Calculated properties

GGA-PBE gives Pb₂STe (R-3m) a calculated lowest direct band-gap energy E_dir of 0.675 eV. LDA gives WTiO4 (Cmmm) (+0.75% uniaxial strain along [001]) an atomic volume of 10.5 Å³/atom. GGA-PBE gives Zr₄CoAu (I422) (applied [100]–[001] shear of +1.2%) an average DOS within approximately ±0.2 eV of the Fermi level of 1.288 states/eV per atom, an E_strain of 0.218 meV atom⁻¹ and a shear stress of 0.293 GPa. LDA gives NbZr₃Si₄ (Pmmm) (constrained to the NbTi₃Si₄ lattice) an average DOS within approximately ±0.2 eV of the Fermi level of 0.500 states/eV per atom.